First-principles data

We ran r2SCAN on Mn3Co4Pd in Amm2 and found that its elastic shear modulus is 92 GPa and its Young's modulus E is 232 GPa. We ran r2SCAN on Ba3TiN3 in P63/m and found that its elastic shear modulus is 12 GPa and its Young's modulus E is 31 GPa. When tetragonal Gd2Cr2O7 in I4_1/a, No. 88 is calculated with r2SCAN+U, the elastic shear modulus is 93 GPa and the Young's modulus E is 243 GPa. When monoclinic FeCo5Al6As2 in Cm, No. 8 is calculated with r2SCAN, the elastic shear modulus is 42 GPa and the Young's modulus E is 112 GPa. We ran r2SCAN+rVV10 on rhombohedral MoAgAsS in R3m, No. 160 and found that its elastic shear modulus is 41 GPa and its Young's modulus E is 108 GPa. When orthorhombic ordered Hf0.5Zr0.5Se in Pmma, No. 51 is calculated with r2SCAN+rVV10, the elastic shear modulus is 74 GPa and the Young's modulus E is 185 GPa. We ran r2SCAN+rVV10 on triclinic Sn2(PO4)Cl (tin(II) chloride phosphate) in P-1, No. 2 and found that its elastic shear modulus is 13 GPa and its Young's modulus E is 32 GPa. We ran r2SCAN on rhombohedral Ba2CrRuO6 in R-3m, No. 166 and found that its elastic shear modulus is 63 GPa and its Young's modulus E is 163 GPa.